Calculated properties

| formula | case | method | remark | result |
|---|---|---|---|---|
| hydroxylated m-ZrO2(-111) slab carrying 4.5 bridging OH per nm² | reaction [C6H5N]H* + HfCl4 → [C6H5N]HfCl3* + HCl at a full inhibitor layer of aniline (bound by aniline + OH* → C6H6N* + H2O; 2.3 per nm²), less one molecule per cell,, lateral cell area: 1.33 nm² | r2SCAN+rVV10 | not checked against measurements; a higher saddle may lie on the way; from a constrained structure, not a true saddle | apparent activation energy relative to the separated reactants -1.35 eV; activation energy from the adsorbed state 1.56 eV |
| bare Ru(0001) | reaction Ti(NMe2)4 → C8H23N4Ti* + H* (by C-H scission; Ti(NMe2)4 = tetrakis(dimethylamido)titanium) at a full inhibitor layer of bis(dimethylamino)dimethylsilane (bound by SiMe2(NMe2)2 → SiC6H17N2* + ½ H2; 1.9 per nm²), 1.57 nm² cell | optB88-vdW//r2SCAN+rVV10 | not checked against measurements; the inhibitors move aside, over an unknown barrier | apparent activation energy relative to the separated reactants 0.52 eV; activation energy from the adsorbed state 1.36 eV; ΔE‡ shift of the TS level by the inhibitor (inhibited − uninhibited, best site on each) 3.05 eV; final-state energy with products adsorbed, relative to reactants at infinite separation 0.12 eV |
| amorphous SiO2 with 4.1 OH/nm² | reaction Ru(tmm)(CO)3 → Ru(tmm)(CO)2* + CO (Ru(tmm)(CO)3 = tricarbonyl(trimethylenemethane)ruthenium) at a full inhibitor layer of butyltrihydroxysilane (bound by Si(nBu)(OH)3 + H* → SiC4H11O2* + H2O; 2.8 per nm²), less one molecule per cell,, lateral cell area: 1.45 nm² | r2SCAN+rVV10 | not checked against measurements; one patch of a glass that a learned potential made; the slab has a lower form | apparent activation energy relative to the separated reactants 1.14 eV; activation energy from the adsorbed state 1.79 eV; ΔE‡ shift of the TS level by the inhibitor (inhibited − uninhibited, best site on each) 0.10 eV; final-state energy with products adsorbed, relative to reactants at infinite separation 1.05 eV; reaction energy between isolated reactants and isolated products 1.22 eV |
| amorphous-phase Hf2Si2O5N2 | reaction Si-O + H2O → Si-OH + H-O of one molecule with one Si-O bond, reaction at one typical bond 1.7 Å long, with 3 O and 1 N around the attacked silicon and 2 Si and 1 Hf around the outgoing oxygen, whose remaining bonds lie 121° and 127° from the reacting bond | PBE0-D3(BJ) on r2SCAN+rVV10 geometries | barely checked against measurements; a learned potential made the glass; other bonds change too; probably about 0.2 eV too low, to judge by coupled cluster on molecules; the search is unsure in glasses with a metal | energy of the activated complex relative to the free gas and the bare glass 2.23 eV |
| amorphous Al2O3 with 7.2 OH/nm² | reaction [CH3S]* + MoO2Cl2 → Cl* + [CH3S]MoO2Cl at a full inhibitor layer of methanethiol (bound by MeSH + OH* → CH3S* + H2O; 4.5 per nm²), less one molecule per cell,, lateral cell area: 1.11 nm² | optB88-vdW//r2SCAN+rVV10 | not checked against measurements; one patch of a glass that a learned potential made; the slab has a lower form | apparent activation energy relative to the separated reactants -0.43 eV; activation energy from the adsorbed state 0.94 eV; final-state energy with products adsorbed, relative to reactants at infinite separation -1.24 eV; reaction energy between isolated reactants and isolated products -0.28 eV |
| non-crystalline Si3N4 with 4.3 surface NH2 and 4.3 surface NH per square nanometer | reaction N-H* + HfCp(NMe2)3 → N-Hf(C5H5)(NMe2)2* + HNMe2 (HfCp(NMe2)3 = (cyclopentadienyl)tris(dimethylamido)hafnium) at a full inhibitor layer of 2,2,6,6-tetramethyl-3,5-heptanedione (enol) (bound by Hthd + NH2* → C11H19O2* + NH3; 1.7 per nm²), less one molecule per cell,, lateral cell area: 1.16 nm² | r2SCAN+rVV10 | not checked against measurements; its edge-sharing tetrahedra may be unusually reactive; one patch of a glass that a learned potential made; the reference layer relaxed to a lower form; the slab has a lower form | apparent activation energy relative to the separated reactants 0.06 eV; activation energy from the adsorbed state 1.00 eV; ΔE‡ shift of the TS level by the inhibitor (inhibited − uninhibited, best site on each) 0.54 eV; final-state energy with products adsorbed, relative to reactants at infinite separation -0.33 eV; reaction energy between isolated reactants and isolated products -0.50 eV |
| bare Mo(110) | reaction Ru(tmm)(CO)3 → Ru(tmm)(CO)2* + CO* (Ru(tmm)(CO)3 = tricarbonyl(trimethylenemethane)ruthenium) at a full inhibitor layer of acetic acid (bound by AcOH → C2H3O* + O* + ½ H2; 3.9 per nm²), 1.54 nm² cell | optB88-vdW//r2SCAN+rVV10 | not checked against measurements; from a constrained structure, not a true saddle | apparent activation energy relative to the separated reactants 0.56 eV; activation energy from the adsorbed state 1.18 eV; ΔE‡ shift of the TS level by the inhibitor (inhibited − uninhibited, best site on each) 5.05 eV |
| bare tungsten(110) | reaction Hf(OtBu)4 → C16H35HfO4* + H* (by C-H scission; Hf(OtBu)4 = tetrakis(tert-butoxo)hafnium) at a full inhibitor layer of butylphosphonic acid (bound by BuPO3H2 → PC4H10O3* + ½ H2; 5.4 per nm²), lateral cell area: 1.48 nm² | rev-vdW-DF2//r2SCAN+rVV10 | not checked against measurements; a surface atom is drawn up, over an unknown barrier; from a constrained structure, not a true saddle | apparent activation energy relative to the separated reactants 7.61 eV; activation energy from the adsorbed state 8.35 eV; ΔE‡ shift of the TS level by the inhibitor (inhibited − uninhibited, best site on each) 9.84 eV |
| borophosphosilicate glass with three B and two P to 14 Si (modelled as Si28B6P4O75) | reaction B-O + NH3 → B-NH2 + H-O of one molecule with one B-O bond, lowest found in a search over such bonds | r2SCAN+rVV10 | barely checked against measurements; the glass is a bond-switching model; probably about 0.2 eV too low, to judge by coupled cluster on molecules | energy of the activated complex relative to the free gas and the bare glass 0.05 eV |
| organosilicate glass (SiCOH) with CH2 as a quarter of its bridges (modelled as Si32C16O48H32) | reaction Si-O + HBr → Si-Br + H-O of one molecule with one Si-O bond, at one 1.6 Å bond picked as typical, with the attacked Si bonded to 4 O, and the leaving O to 2 Si at an angle of 158° to the bond | r2SCAN+rVV10 | barely checked against measurements; the glass is a bond-switching model; probably about 0.2 eV too low, to judge by coupled cluster on molecules; the attacked bond doesn't fully break | energy of the activated complex relative to the free gas and the bare glass 1.63 eV; barrier height from the molecule's lowest-energy configuration adjacent to the bond 2.02 eV |
| clean (100) surface of TiN | reaction [C4H10O3P]* + Mo(cht)(CO)3 → [C4H10O3P]Mo(cht)(CO)2* + CO (Mo(cht)(CO)3 = tricarbonyl(cycloheptatriene)molybdenum) at a full inhibitor layer of butylphosphonic acid (bound by BuPO3H2 → PC4H10O3* + ½ H2; 5.6 per nm²), lateral cell area: 1.78 nm² | optB88-vdW//r2SCAN+rVV10 | not checked against measurements; a structure isn't fully relaxed; from a constrained structure, not a true saddle | apparent activation energy relative to the separated reactants 9.03 eV; activation energy from the adsorbed state 9.60 eV |
| bare copper(111) | reaction HfCp(NMe2)3 → C11H22HfN3* + H* (by C-H scission; HfCp(NMe2)3 = (cyclopentadienyl)tris(dimethylamido)hafnium) at a full inhibitor layer of HCOOH (bound by HCOOH → CHO2* + ½ H2; 6.7 per nm²), lateral cell area: 1.48 nm² | optB88-vdW//r2SCAN+rVV10 | not checked against measurements; an unconfirmed saddle; the inhibitors move aside, over an unknown barrier | apparent activation energy relative to the separated reactants -0.44 eV; activation energy from the adsorbed state 0.71 eV; ΔE‡ shift of the TS level by the inhibitor (inhibited − uninhibited, best site on each) 0.10 eV |
| Si28B24N54C8H10 model of amorphous SiBCN with 8 at.% hydrogen | reaction Si-N + NH3 → Si-NH2 + H-N of one molecule with one Si-N bond, lowest of all such bonds tested | PBE0-D3(BJ) on r2SCAN+rVV10 geometries | barely checked against measurements; the glass is a bond-switching model; this glass's gap and easiest reactions may be those of defects; probably about 0.2 eV too low, to judge by coupled cluster on molecules | energy of the activated complex relative to the free gas and the bare glass -0.74 eV |
| amorphous silicon nitride with excess silicon and 13 at.% incorporated H (SiN:H, simulated as Si52N56H16) | reaction Si-N + HF → Si-F + H-N of one molecule with one Si-N bond, mean value for 3 representative bonds | r2SCAN+rVV10 | barely checked against measurements; the glass is a bond-switching model; probably about 0.2 eV too low, to judge by coupled cluster on molecules; many such bonds gave no path; at some sites the attacked bond doesn't fully break; at some sites a higher saddle may lie on the way | energy of the activated complex relative to the free gas and the bare glass 0.86 eV; barrier height from the molecule's lowest-energy configuration adjacent to the bond 1.28 eV |
| Si(100)-(2×1) with two Cl per dimer, one on each dimer atom | reaction Si2H6 → SiH2(SiH3)* + H* (opening one of the surface's Si-Si bonds), lateral cell area: 1.18 nm² | optB88-vdW//r2SCAN+rVV10 | r2SCAN+rVV10 missed its lab check on barriers; a higher saddle may lie on the way | apparent activation energy relative to the separated reactants 1.79 eV |
| Si0.5Ge0.5(100)-2×1 capped with one Cl per dimer atom | etch step (*Ge)GeCl3 + Cl(g) → *Ge• + GeCl4(g) (Cl• breaking the last Ge-Ge back bond; once the site has reacted with 2 Cl2), initial bonded neighbors of one Ge at the site: Cl 2.17 Å, Cl 2.17 Å, Cl 2.18 Å, Ge 2.57 Å, 1.22 nm² slab cell | RPBE//r2SCAN+rVV10 | r2SCAN+rVV10 missed its lab check on barriers; a lower path may exist; includes the strain of a crowded layer; one random arrangement of the alloy; semilocal DFT tends to lower or remove radicals' barriers; without the halogen atom's spin-orbit coupling | ETS relative to the separated reactants 0.28 eV |